Simulation summary

1. In2Al2PAs3 [R3m], neutral As vacancy (next to 4 In), 32-atom cell, from the pure elements: r2SCAN (remark: doubtful: it includes the strain energy of another functional's geometry) ΔE_f 2.55 eV
2. zircon-type hafnium silicate, substitutional P on the O site (P_O), 1-in-24 replacement: SevenNet-l3i5 (machine-learned potential) ΔE_sub 7.91 eV
3. CoCuAl2 [P4/mmm, tetragonal], substitutional Zn on the Al site (Zn_Al), 1-in-16 replacement: PBEsol (remark: doubtful: the cells may be in different spin or electronic states, so their differences needn't come from the stated change) ΔE_sub 0.68 eV
4. tetragonal WSi2 [I4/mmm], Mo substituting for W, under -0.5% of biaxial strain in the (001) plane, 1 in 9: PBEsol length of lattice vector a 3.188 Å, lattice parameter c 7.832 Å, ⟨d_NN⟩ (dopant site, 10-fold coordination) 2.602 Å, ΔV_atom/V_atom -0.006 %
5. Mg3Ru2 [P4_132, cubic], (001) surface plane, d_slab = 3.4 Å: PBEsol density of electronic states g(E) within roughly 0.2 eV on either side of the Fermi level 1.069 states/eV per atom
6. BiSbS3, free-standing 2D crystal: HSE06@PBE (remark: doubtful) E_vac − E_CBM 4.31 eV
7. Cs4PBr [R-3m, rhombohedral], neutral missing P atom (v_P), 24 atoms per supercell, pure elements as reference: PBE ΔE_f 1.45 eV
8. Ga2AlP2Sb [P3m1], S substituting for P (next to 1 Al and 3 Ga), 1 in 8: WC (remark: doubtful: it includes the strain energy of another functional's geometry) ΔE_sub 0.04 eV